| crystal | symmetry | case | functional | remark | result |
|---|---|---|---|---|---|
| tetragonal Co2BaSbAs | I4mm, No. 107 | - | PBEsol+SOC | - | density of states N(E) averaged over approximately EF ± 0.2 eV 0.917 states/eV per atom |
| cubic tantalum nickel silicide TaNiSi | F-43m, No. 216 | -1% (001) biaxial strain | r2SCAN+rVV10 | - | cell volume per atom 14.6 Å³/atom |
| orthorhombic MgGePAs | I212121, No. 24 | in the unit cell of MgSnPAs | DFT-r2SCAN | without LO-TO splitting | highest Γ-point phonon frequency 306 cm-1 |
| triclinic tantalum silver fluoride Ta2AgF12 | P-1, No. 2 | - | r2SCAN+D3(BJ) | - | lowest optical phonon frequency at Γ (imaginary shown as negative) 47.47 cm-1 |
| Rb2ZnCdOSe2 | Cm | - | DFT-HSE06 | doubtful: it includes the strain energy of another functional's geometry | Rb2Cd2OSe2–Rb2Zn2OSe2 mixing energy (C2/m endmembers as reference) 7.856 meV/atom |
| HfPdAgAl | F-43m | at 20 GPa | DFT-r2SCAN | - | lowest optical phonon frequency at Γ (imaginary shown as negative) 133.2 cm-1 |
| orthorhombic hafnium tungsten titanium silicide HfWTi2Si4 | Pmm2, No. 25 | - | optB88-vdW | doubtful: it includes the strain energy of another functional's geometry | ΔEf -0.24 eV atom⁻¹ |
| NiSn2 | Fm-3m | - | MACE-MPA-0 (machine-learned potential) | - | vL (polycrystal) 3.723 km s⁻¹; S-wave velocity of the polycrystalline material 1.783 km s⁻¹; ΘD (elastic) 216.5 K |
| wolframite-type NiMoO4 | P2/c | -1% biaxial strain in the (010) plane | DFT-PBEsol | not the ground state | lowest optical phonon frequency at Γ (imaginary shown as negative) 116.4 cm-1 |
| orthorhombic MgSiSb2 | Pna21, No. 33 | - | DFT-PBEsol | - | lowest optical phonon frequency at Γ (imaginary shown as negative) 35.49 cm-1 |
| rhombohedral InBi3Se3Te3 | R3m, No. 160 | - | rVV10 | doubtful: the gap is so narrow that the bands may be inverted | orientationally averaged effective hole mass (harmonic average) 0.304 m₀ |
| orthorhombic zirconium bismuth selenide ZrBiSe | Immm, No. 71 | - | MACE-MPA-0 (machine-learned potential) | without LO-TO splitting | highest Γ-point phonon frequency 202 cm-1 |
| Hg4MgS5 | R-3m | - | DFT-PBEsol | - | cell volume per atom 19.8 Å³/atom |
| orthorhombic Ag-Ta-W-Mo compound AgTaWMo | Pmmm, No. 47 | - | DFT-HSE06 | - | ΔEf 0.44 eV atom⁻¹ |
| monoclinic magnesium zinc cadmium telluride Mg2ZnCdTe4 | Pm, No. 6 | +1.2% (001) biaxial strain | DFT-HSE06 | - | calculated lowest direct bandgap 2.284 eV |
| Ti2GeN | R-3m | - | DFT-r2SCAN | - | ΔEf -1.22 eV atom⁻¹ |